Computed values

- calcium fluoride (Fm-3m, No. 225), Sb dopant on a Ca site: r²SCAN (remark: this charge state isn't settled) on-site magnetic moment of Sb in the -2 charge state, integrated over the PAW sphere 0.35 μB